First-principles data

[LAK on r²SCAN geometries] amorphous InGaZnO4 of low density (5.24 g/cm³), Ga atom (bonded to 4 O; 3.88 Å from the defect) at an O vacancy (charge +2; the missing O was bonded to 2 Ga and 1 Zn; nearest metals Ga at 2.2 Å, Zn at 2.3 Å, Ga at 2.6 Å, Zn at 3.0 Å and Ga at 3.3 Å) (remark: such values missed their lab check; a learned potential made the glass; the structure isn't a minimum in HSE06; includes a lasting rearrangement of the glass): ⁷¹Ga quadrupole coupling constant (C_Q) = 19.5 MHz
[r²SCAN with semicore states] amorphous form of Ga2O3, Ga atom (bonded to 4 O at 1.83 to 1.93 Å), defect-free, quenched sample 1 (remark: such values missed their lab check; a learned potential made the glass): ⁷¹Ga quadrupole coupling constant (C_Q) = -12.6 MHz
[DFT (r2SCAN)] amorphous In-Ga-Zn oxide (In:Ga:Zn = 1:3:2), Ga atom (bonded to 4 O; 3.41 Å from the defect) at an O vacancy (charge 0; the missing O was bonded to 2 Ga and 1 Zn; nearest metals Ga at 1.5 Å, Ga at 1.8 Å, Zn at 2.7 Å, Ga at 3.4 Å and Zn at 3.5 Å) (remark: such values missed their lab check; a learned potential made the glass): ⁷¹Ga quadrupole coupling constant (C_Q) = -12.0 MHz, EFG tensor asymmetry = 0.66
[DFT (r2SCAN)] a-InGaZnO (In:Ga:Zn = 2:1:1), Ga atom (neighbours O at 1.89, 1.92, 1.99 and 2.08 Å; H at 1.58 Å; nearest metal Zn at 2.88 Å; 1.58 Å from the defect) at an O vacancy holding two H (charge 0; as two H on metals; the missing O was bonded to 2 Ga and 1 Zn; nearest metals Ga at 1.9 Å, Zn at 1.9 Å, Ga at 2.2 Å, Ga at 2.8 Å and In at 3.6 Å) (remark: such values missed their lab check; a learned potential made the glass; includes a lasting rearrangement of the glass; the sign means little, as η is near 1): ⁷¹Ga quadrupole coupling constant (C_Q) = -22.1 MHz, EFG tensor asymmetry = 0.97